Computed values

According to RPBE, interstitial C at the metastable form of the coincidence interface of tetragonal MoSi2(110) with O-terminated α-quartz SiO2(0001) (solute coverage 1 atom per 1.59 nm², 9:7 coincidence cell, 19° rotation, SiO₂ strained 4.4% and 4%) (remark: not checked against measurements; an idealized interface, with no sites tried inside the SiO2; the partner has distorted; the clean interface may be only metastable) has a segregation energy at the most stable site, relative to an interstitial site in bulk MoSi₂ (negative = favourable) of -4.10 eV.
At the r²SCAN level, interstitial B at the (211) twin boundary in C11b MoSi₂ (1 solute atom per 0.85 nm²) (remark: not checked against measurements) shows a segregation energy at the most stable site, relative to an interstitial site in bulk MoSi₂ (negative = favourable) of -1.22 eV.
According to RPBE, interstitial N at the coincidence interface of tetragonal MoSi2(110) with Si-terminated 3C-SiC(111) (one solute atom per 0.71 nm², matched at 4:9 surface cells, rotated by 0.1°, SiC strained by -2% and -2.3%) (remark: not checked against measurements; an idealized interface, with no sites tried inside the SiC) has a segregation energy at the most stable site, relative to an interstitial site in bulk MoSi₂ (negative = favourable) of -4.23 eV.
According to r²SCAN, interstitial H at the coincidence interface of tetragonal MoSi2(110) with TiN(001) (preferred interstitial site, one solute in every 1.06 nm², 6:12 surface cells coincident, 1.7° twist, TiN lattice strained by 2.7% and -3.8%) (remark: not checked against measurements; an idealized interface, with no sites tried inside the TiN) has a segregation energy from the MoSi₂ lattice interior, interstitial reference site (negative = stable segregation) of -1.09 eV.